DFT results

Within r²SCAN, YNiGa₄ (space group Cmcm) is found to have a spin polarisation of the current, negative for the minority spin of 0.0 %, a lowest plasma frequency of any direction of 3.62 eV, a highest plasma frequency of any direction of 5.47 eV, a resistivity times mean free path of 16.3 10⁻¹⁶ Ω m², a resistivity times mean free path, along the best axis of 13.2 10⁻¹⁶ Ω m² and a resistivity times mean free path, along the worst axis of 25.3 10⁻¹⁶ Ω m². Chevrel phase InMo₆Se₈ was studied in r²SCAN, where its spin polarisation of the current, negative for the minority spin equals 0.0 %, its lowest plasma frequency of any direction equals 1.36 eV, its highest plasma frequency of any direction equals 1.50 eV, its resistivity times mean free path equals 43.5 10⁻¹⁶ Ω m², its resistivity times mean free path, along the best axis equals 40.3 10⁻¹⁶ Ω m² and its resistivity times mean free path, along the worst axis equals 45.3 10⁻¹⁶ Ω m². TiNiSi-type LaPtSn was studied in r²SCAN, where its spin polarisation of the current, negative for the minority spin equals 0.0 %, its lowest plasma frequency of any direction equals 2.45 eV, its highest plasma frequency of any direction equals 3.69 eV, its resistivity times mean free path equals 20.8 10⁻¹⁶ Ω m², its resistivity times mean free path, along the best axis equals 13.2 10⁻¹⁶ Ω m² and its resistivity times mean free path, along the worst axis equals 29.4 10⁻¹⁶ Ω m². Zr3Se4 (space group P63/m) was studied in r²SCAN, where its spin polarisation of the current, negative for the minority spin equals 0.0 %, its lowest plasma frequency of any direction equals 1.63 eV, its highest plasma frequency of any direction equals 1.90 eV, its resistivity times mean free path equals 58.1 10⁻¹⁶ Ω m², its resistivity times mean free path, along the best axis equals 52.9 10⁻¹⁶ Ω m² and its resistivity times mean free path, along the worst axis equals 72.0 10⁻¹⁶ Ω m². Within r²SCAN+rVV10, NaSrPt₂ (space group P6̄m2) is found to have a spin polarisation of the current, negative for the minority spin of 0.0 %, a root-mean-square Fermi velocity of 6.48 10⁵ m/s, a lowest plasma frequency of any direction of 0.98 eV, a resistivity times mean free path of 22.9 10⁻¹⁶ Ω m², a resistivity times mean free path, along the best axis of 8.1 10⁻¹⁶ Ω m² and a resistivity times mean free path, along the worst axis of 257.5 10⁻¹⁶ Ω m². Within r²SCAN+rVV10, tantalum(IV) sulfide (TaS₂) (space group C2/m) is found to have a spin polarisation of the current, negative for the minority spin of 0.0 %, a root-mean-square Fermi velocity of 3.46 10⁵ m/s, a lowest plasma frequency of any direction of 0.84 eV, a resistivity times mean free path of 37.3 10⁻¹⁶ Ω m², a resistivity times mean free path, along the best axis of 18.5 10⁻¹⁶ Ω m² and a resistivity times mean free path, along the worst axis of 195.8 10⁻¹⁶ Ω m². Within r²SCAN, NiBi3 (space group Pnma) is found to have a spin polarisation of the current, negative for the minority spin of 0.0 %, a lowest plasma frequency of any direction of 2.09 eV, a highest plasma frequency of any direction of 4.40 eV, a resistivity times mean free path of 23.5 10⁻¹⁶ Ω m², a resistivity times mean free path, along the best axis of 12.9 10⁻¹⁶ Ω m² and a resistivity times mean free path, along the worst axis of 45.6 10⁻¹⁶ Ω m². Within r²SCAN, Nb₂CAs MAX phase (space group P6₃/mmc) is found to have a spin polarisation of the current, negative for the minority spin of 0.0 %. Th₃C₂N (space group P3̄m1) was studied in r²SCAN, where its spin polarisation of the current, negative for the minority spin equals 0.0 %. Mn2FeNi (space group P4/mmm) was studied in r²SCAN, where its spin polarisation of the current, negative for the minority spin equals -41 %, its lowest plasma frequency of any direction equals 3.22 eV, its highest plasma frequency of any direction equals 3.72 eV, its resistivity times mean free path equals 15.6 10⁻¹⁶ Ω m², its resistivity times mean free path, along the best axis equals 14.5 10⁻¹⁶ Ω m² and its resistivity times mean free path, along the worst axis equals 18.1 10⁻¹⁶ Ω m². ZrSb (space group Cmcm) was studied in r²SCAN+rVV10, where its spin polarisation of the current, negative for the minority spin equals 3 %, its root-mean-square Fermi velocity equals 2.48 10⁵ m/s, its lowest plasma frequency of any direction equals 1.96 eV, its resistivity times mean free path equals 29.7 10⁻¹⁶ Ω m², its resistivity times mean free path, along the best axis equals 26.3 10⁻¹⁶ Ω m² and its resistivity times mean free path, along the worst axis equals 34.1 10⁻¹⁶ Ω m². La7Pt3 (space group P63mc) was studied in r²SCAN, where its spin polarisation of the current, negative for the minority spin equals 0.0 %, its lowest plasma frequency of any direction equals 1.59 eV, its highest plasma frequency of any direction equals 2.00 eV, its resistivity times mean free path equals 34.8 10⁻¹⁶ Ω m², its resistivity times mean free path, along the best axis equals 26.5 10⁻¹⁶ Ω m² and its resistivity times mean free path, along the worst axis equals 41.1 10⁻¹⁶ Ω m². NiCuAl2 (space group Fm-3m) was studied in r²SCAN, where its spin polarisation of the current, negative for the minority spin equals 0.0 %, its lowest plasma frequency of any direction equals 7.23 eV, its highest plasma frequency of any direction equals 7.23 eV, its mean product of resistivity and mean free path equals 9.9 10⁻¹⁶ Ω m², its resistivity times mean free path, along the best axis equals 9.9 10⁻¹⁶ Ω m² and its resistivity times mean free path, along the worst axis equals 9.9 10⁻¹⁶ Ω m². Rb2Mo3As3 (space group P-6m2) was studied in r²SCAN+rVV10, where its spin polarisation of the current, negative for the minority spin equals 0.0 %, its root-mean-square Fermi velocity equals 2.78 10⁵ m/s, its lowest plasma frequency of any direction equals 0.66 eV, its resistivity times mean free path equals 63.9 10⁻¹⁶ Ω m², its resistivity times mean free path, along the best axis equals 27.2 10⁻¹⁶ Ω m² and its resistivity times mean free path, along the worst axis equals 195.1 10⁻¹⁶ Ω m². Li₅Pt₂ (space group Ibam) was studied in r²SCAN+rVV10, where its spin polarisation of the current, negative for the minority spin equals 0.0 %, its root-mean-square Fermi velocity equals 6.29 10⁵ m/s, its lowest plasma frequency of any direction equals 4.41 eV, its resistivity times mean free path equals 15.6 10⁻¹⁶ Ω m², its resistivity times mean free path, along the best axis equals 14.3 10⁻¹⁶ Ω m² and its resistivity times mean free path, along the worst axis equals 17.8 10⁻¹⁶ Ω m². PaUCo₂ (space group P2₁3) was studied in r²SCAN, where its spin polarisation of the current, negative for the minority spin equals 9 %, its lowest plasma frequency of any direction equals 2.38 eV, its highest plasma frequency of any direction equals 2.38 eV, its resistivity times mean free path equals 18.9 10⁻¹⁶ Ω m², its resistivity times mean free path, along the best axis equals 18.9 10⁻¹⁶ Ω m² and its resistivity times mean free path, along the worst axis equals 18.9 10⁻¹⁶ Ω m². CaIr2Si2 (space group I4/mmm) was studied in r²SCAN, where its spin polarisation of the current, negative for the minority spin equals 0.0 %. BaNi2P4 (space group I4/mmm) was studied in r²SCAN+rVV10, where its spin polarisation of the current, negative for the minority spin equals 0.0 %, its root-mean-square Fermi velocity equals 4.97 10⁵ m/s, its lowest plasma frequency of any direction equals 3.48 eV, its resistivity times mean free path equals 19.4 10⁻¹⁶ Ω m², its resistivity times mean free path, along the best axis equals 18.9 10⁻¹⁶ Ω m² and its resistivity times mean free path, along the worst axis equals 20.4 10⁻¹⁶ Ω m². Within r²SCAN+rVV10, NiNbTe₅ (space group Cmcm) is found to have a spin polarisation of the current, negative for the minority spin of 0.0 %, a root-mean-square Fermi velocity of 5.95 10⁵ m/s, a lowest plasma frequency of any direction of 1.39 eV, a resistivity times mean free path of 36.4 10⁻¹⁶ Ω m², a resistivity times mean free path, along the best axis of 21.3 10⁻¹⁶ Ω m² and a resistivity times mean free path, along the worst axis of 115.7 10⁻¹⁶ Ω m². RhB (space group P63/mmc) was studied in r²SCAN+rVV10, where its spin polarisation of the current, negative for the minority spin equals 0.0 %, its root-mean-square Fermi velocity equals 8.51 10⁵ m/s, its lowest plasma frequency of any direction equals 4.65 eV, its resistivity times mean free path equals 18.2 10⁻¹⁶ Ω m², its resistivity times mean free path, along the best axis equals 13.0 10⁻¹⁶ Ω m² and its resistivity times mean free path, along the worst axis equals 22.7 10⁻¹⁶ Ω m². Within r²SCAN, TaSeS (space group P3m1) is found to have a spin polarisation of the current, negative for the minority spin of 0.0 %, a lowest plasma frequency of any direction of 2.25 eV, a highest plasma frequency of any direction of 5.40 eV, a resistivity times mean free path of 13.9 10⁻¹⁶ Ω m², a resistivity times mean free path, along the best axis of 10.4 10⁻¹⁶ Ω m² and a resistivity times mean free path, along the worst axis of 44.3 10⁻¹⁶ Ω m². PdIn (space group P6/mmm) was studied in r²SCAN+rVV10, where its spin polarisation of the current, negative for the minority spin equals 0.0 %, its root-mean-square Fermi velocity equals 7.81 10⁵ m/s, its lowest plasma frequency of any direction equals 3.49 eV, its resistivity times mean free path equals 13.8 10⁻¹⁶ Ω m², its resistivity times mean free path, along the best axis equals 6.8 10⁻¹⁶ Ω m² and its resistivity times mean free path, along the worst axis equals 28.0 10⁻¹⁶ Ω m². Hf3SbTe3 (space group P63/m) was studied in GGA-PBEsol, where its spin polarisation of the current, negative for the minority spin equals 0.0 % and its ratio of the highest to the lowest plasma frequency equals 1.53. Within r²SCAN+rVV10, Y₂Tl₃O₂ (space group P4/nmm) is found to have a spin polarisation of the current, negative for the minority spin of 0.0 %, a root-mean-square Fermi velocity of 8.76 10⁵ m/s, a resistivity times mean free path of 17.6 10⁻¹⁶ Ω m², a resistivity times mean free path, along the best axis of 11.8 10⁻¹⁶ Ω m², a highest plasma frequency of any direction of 6.40 eV and a difference between the highest and the lowest plasma frequency of 5.94 eV. Within r²SCAN+rVV10, Lu₂Ir₂Ga (space group Immm) is found to have a spin polarisation of the current, negative for the minority spin of 0.0 %, a root-mean-square Fermi velocity of 5.29 10⁵ m/s, a lowest plasma frequency of any direction of 2.97 eV, a resistivity times mean free path of 17.9 10⁻¹⁶ Ω m², a resistivity times mean free path, along the best axis of 10.5 10⁻¹⁶ Ω m² and a resistivity times mean free path, along the worst axis of 28.2 10⁻¹⁶ Ω m². Within r²SCAN, Sr₅Ge₃ (space group I4/mcm) is found to have a spin polarisation of the current, negative for the minority spin of 0.0 %, a lowest plasma frequency of any direction of 0.60 eV, a highest plasma frequency of any direction of 1.32 eV, a resistivity times mean free path of 102.0 10⁻¹⁶ Ω m², a resistivity times mean free path, along the best axis of 72.9 10⁻¹⁶ Ω m² and a resistivity times mean free path, along the worst axis of 504.1 10⁻¹⁶ Ω m². Lu₇Ru₂Te₂ (space group Imm2) was studied in r²SCAN+rVV10, where its spin polarisation of the current, negative for the minority spin equals -6 %, its root-mean-square Fermi velocity equals 2.29 10⁵ m/s, its lowest plasma frequency of any direction equals 1.27 eV, its resistivity times mean free path equals 45.6 10⁻¹⁶ Ω m², its resistivity times mean free path, along the best axis equals 39.4 10⁻¹⁶ Ω m² and its resistivity times mean free path, along the worst axis equals 66.7 10⁻¹⁶ Ω m². Within r²SCAN+rVV10, Li₃SrNi₃N₃ (space group Pmm2) is found to have a spin polarisation of the current, negative for the minority spin of 0.0 %, a root-mean-square Fermi velocity of 6.14 10⁵ m/s, a lowest plasma frequency of any direction of 0.90 eV, a resistivity times mean free path of 12.1 10⁻¹⁶ Ω m², a resistivity times mean free path, along the best axis of 4.2 10⁻¹⁶ Ω m² and a resistivity times mean free path, along the worst axis of 364.8 10⁻¹⁶ Ω m². Within r²SCAN, TiP-type zirconium monoarsenide is found to have a spin polarisation of the current, negative for the minority spin of 0.0 %. Sc5Zr5Si6 (space group Amm2) was studied in r²SCAN, where its spin polarisation of the current, negative for the minority spin equals 0.0 %, its lowest plasma frequency of any direction equals 1.72 eV, its highest plasma frequency of any direction equals 1.82 eV, its resistivity times mean free path equals 40.9 10⁻¹⁶ Ω m², its resistivity times mean free path, along the best axis equals 35.9 10⁻¹⁶ Ω m² and its resistivity times mean free path, along the worst axis equals 45.4 10⁻¹⁶ Ω m². CuAg₄Al₈ (space group I4mm) was studied in r²SCAN+rVV10, where its spin polarisation of the current, negative for the minority spin equals 0.0 %, its root-mean-square Fermi velocity equals 9.25 10⁵ m/s, its lowest plasma frequency of any direction equals 4.44 eV, its resistivity times mean free path equals 11.1 10⁻¹⁶ Ω m², its resistivity times mean free path, along the best axis equals 8.9 10⁻¹⁶ Ω m² and its resistivity times mean free path, along the worst axis equals 21.8 10⁻¹⁶ Ω m². Pt₂B (space group P3̄m1) was studied in r²SCAN+rVV10, where its spin polarisation of the current, negative for the minority spin equals 0.0 %, its root-mean-square Fermi velocity equals 9.13 10⁵ m/s, its lowest plasma frequency of any direction equals 6.85 eV, its resistivity times mean free path equals 9.2 10⁻¹⁶ Ω m², its resistivity times mean free path, along the best axis equals 8.2 10⁻¹⁶ Ω m² and its resistivity times mean free path, along the worst axis equals 9.9 10⁻¹⁶ Ω m².